Crystal  Space group  System  Functional  Remark  Result
bond scission in Si₃H₈* yielding SiH₃SiH₂SiH₂* + H* on Si-terminated HfSi(210) (axes chosen so that b < c < a)  -  -  harmonic transition-state theory on rev-vdW-DF2  this method missed its lab check on barriers; an adsorbate has partly split  log10(kf/s⁻¹) at 200 °C 10.8; log10(kf/s⁻¹) at 300 °C 11.2; log10(kf/s⁻¹) at 400 °C 11.6; log10 of the backward rate constant in site⁻¹ s⁻¹ at 300 °C and unit coverages 9.3
vapor-phase ligand metathesis of TiF₄ with SnCl₄ giving TiClF₃ and SnCl₃F  -  -  transition-state theory with Eckart tunneling on PW6B95-D3(BJ)//ωB97X-D3(BJ)  not checked against measurements  log10 rate constant (cm3 molecule-1 s-1, 100 °C, high-P limit) -18.5; log10 rate constant (cm3 molecule-1 s-1, 200 °C, high-P limit) -17.5; log10 rate constant (cm3 molecule-1 s-1, 300 °C, high-P limit) -16.9; log10 rate constant (cm3 molecule-1 s-1, 400 °C, high-P limit) -16.5
diamond-cubic Ge  Fd-3m  Sb on Ge's site next to a vacancy of Ge, at the measured lattice, charge -2, spin 1/2, about Cs symmetry, nucleus: Ge with 4 Ge at 2.45 to 2.46 Å, 4.28 Å from the atom with the most spin, mean of 2 alike  r2SCAN on HSE06 geometries  probably depends on the cell's size; the isotropic part lacks core polarization  isotropic ⁷³Ge hyperfine constant -3.77 MHz; b(⁷³Ge) (hyperfine tensor with A∥ = a + 2b) -1.16 MHz
Al solute at the coincidence interface between Ru(0001) and Ti(0001)  -  substituting on the most compressed Ru site, solute coverage 1 atom/1.01 nm², coincidence of 16:13 surface cells, twist angle 13.9°, in-plane strain in Ti of 2.2% and 2.2%  DFT (r2SCAN)  not checked against measurements; an idealized interface, with no sites tried inside the Ti  segregation energy relative to a substitutional site in bulk Ru (negative = favorable segregation) -0.15 eV
Al(CH₃)₃* dissociation to Al(CH₃)₂* + CH₃* on Ru(0001) with 2.5 acac/nm² preadsorbed  -  1.59 nm² cell, acac: acetylacetonate  r2SCAN+rVV10//rev-vdW-DF2  the same calculation in rev-vdW-DF2 missed its lab check on clean surfaces' barriers; an adsorbed state may be short-lived; the barrier may be too low, as DFT didn't follow the whole path; the saddle is mainly another motion than the bond's breaking  activation barrier relative to the adsorbed reactant 0.25 eV
α-cristobalite SiO₂(101) surface with 4.9 single silanol groups per nm²  -  C atom (in C4H9O2Sb; bonded to H, O and C) of the adsorbed product of the step O-Sb(OEt)2* + H → O-Sb(OEt)(OCHMe)* + H2 (earlier: Sb(OEt)3 binds at O-H and loses OEt as EtOH), θ = 0.61 nm⁻²  HSE06 ΔSCF on r2SCAN+rVV10 geometries  its lab check passed, but had no case like this; the product may have lower forms; less sure, as electrons probably drifted into a level that the hole pulls down; about the mean of a spin-split line  C 1s BE (vs. E_vac of the adsorbate-free surface, one-point calibration to experiment) 291.14 eV
In-Ga-Zn oxide (amorphous, 1:1:4 metal atomic ratio)  -  Zn atom (bonded to 4 O; 3.37 Å from the defect) at interstitial H (charge -1; as H on metal; nearest metals In at 1.8 Å, In at 2.1 Å, Zn at 2.2 Å, Zn at 2.4 Å and Zn at 3.2 Å)  HSE06 on r2SCAN geometries  such values missed their lab check; a learned potential made the glass; usually not the lowest form at this charge  electric quadrupole interaction constant C_Q(⁶⁷Zn) -20.6 MHz
tantalum nitride Ta₄N₃  I4/mmm, No. 139  beryllium hopping between interstitial positions, vacancy-ordered B1 superstructure  PBEsol on r2SCAN geometries  not checked against measurements; a lower path may be missing  in-plane migration barrier, (001) plane 4.47 eV; upper bound on the barrier to 3D long-range migration, Em 4.84 eV; highest saddle-point energy along the Be diffusion path relative to bulk Be 5.81 eV
MoSi2  I4/mmm  dissolved Co, rich limits set by the pure elements or spontaneous vacancies, ignoring other compounds  optB86b-vdW on r2SCAN geometries  the same calculation in r2SCAN missed its lab check; may not be converged with the cell's size; this route is in doubt  equilibrium activation energy Q for diffusion via Mo vacancies in the Mo-rich limit, measured from its lowest-energy site 9.63 eV; equilibrium activation energy for diffusion by the Si vacancy mechanism, relative to its most stable site (Mo-rich limit) 2.08 eV; equilibrium activation energy for diffusion by the Mo vacancy mechanism, relative to its most stable site (Si-rich limit) 7.83 eV; equilibrium activation energy Q for diffusion via Si vacancies in the Si-rich limit, measured from its lowest-energy site 4.41 eV
Co(CO)₄* → Co(CO)₃* + CO* over CoAl(110) terminated by Al and Co, C₂H₅ precoverage 3.3 nm⁻²  -  supercell area of 0.91 nm²  rev-vdW-DF2  this method missed its lab check on clean surfaces' barriers; the barrier may be too high, as the path starts above the reactants' lowest state  transition-state energy referenced to the vapor-phase reactant -3.22 eV
adsorption of NF₃ on bare hexagonal La₂O₃(0001)  -  undissociated, 0.83 molecules/nm²  RPBE-D3//r2SCAN+rVV10  not checked against measurements; at best metastable, as a reacted form is lower in r2SCAN+rVV10  adsorption energy, negative when adsorption is favourable -0.15 eV
Cu on the Si site at the coincidence interface between tetragonal MoSi₂(110) and Ta-terminated TaN(0001) in the WC structure  -  most energetically favourable site, 1 impurity atom per 0.71 nm², cell matching 4:9, misorientation 0.1°, strain on TaN 2.8%/2.5%  DFT (r2SCAN)  an idealized interface, with no sites tried inside the TaN  distance between the copper solute and its closest silicon neighbor 2.41 Å; distance between the copper solute and its closest tantalum neighbor 2.65 Å; distance between the copper solute and its closest molybdenum neighbor 2.72 Å; Bader charge of the Cu solute -0.34 e; on-site moment of the Cu solute by Hirshfeld population analysis 0.00 μB; site volume of the Cu solute from Voronoi tessellation 14.1 Å^3